Simulation summary

The band of the symmetric Ir-C stretch of CH bonded to two C and Ir (one mode per cell) at the reacting site after the step O-H* + Ir(MeCp)(chd) → O-Ir(chd)* + MeCpH (chd = 1,3-cyclohexadiene) on (101) surface of α-cristobalite SiO2 with 4.9 Q³ silanols/nm² (1.6 nm² surface cell) was studied in r2SCAN+rVV10 (remark: such values missed their lab check in r2SCAN+rVV10; the product may have lower forms), where its harm. freq. equals 426 cm^-1 and its harmonic vibrational frequency upon H-to-D isotopic substitution equals 392 cm^-1.